DFT results

Q: What does PET-MAD-S 1.6 (machine-learned potential) give for TlGaCl2F4 [C2/m] (remark: doubtful: the cell and its end members may not have kept one structure)?
A: The E_mix (ref. TlGaF6 and TlGaCl6, both R-3) is 23.81 meV atom⁻¹.